First-principles data

Formula, Case, Method, Remark, net Mo atom uptake per ALD cycle at 400 °C [atoms/nm²]
"thermal-mode ALD Mo on Mo(110) (precursor: Mo(C6H6)(CO)3, co-reactant: N2O)", "doses: 10 Pa for 2 s then 100 Pa for 10 s, with 5 s purges", a mean-field microkinetic model on optB88-vdW//rev-vdW-DF2 (worse than guessing on published processes), "this model missed its lab check; the model has no sink for the precursor's carbon, so any that stays limits growth; saturation is unsure, as dense layers rebuild the surface; unlimited, CVD-like growth from an endless supply of gas, with solid C favoured; the precursor alone deposits more if its residues can form a compound", 37